First-principles data

isolated slab with 5 metal-atom layers built from bulk ferroelectric Pca21 ZrO₂ in the (111) orientation, polar axis c, with 4 × (O replaced by 2 F) on each face per 46 Å² cell by r²SCAN on r²SCAN+rVV10 geometries (remark: not checked against measurements) → parent-crystal ΔE vs. bulk monoclinic (P21/c) 50.0 meV per cation, vacuum level on the side the polarization points toward minus that on the opposite side -0.69 eV
isolated slab with 3 metal-atom layers built from bulk ferroelectric Pca21 HfO₂ in the (111) orientation, polar axis c, with 4 × (O replaced by 2 F) on each face per 45 Å² cell, faces named by its polarization as cut by r²SCAN+rVV10 (remark: not checked against measurements) → parent-crystal ΔE vs. bulk monoclinic (P21/c) 44.8 meV per cation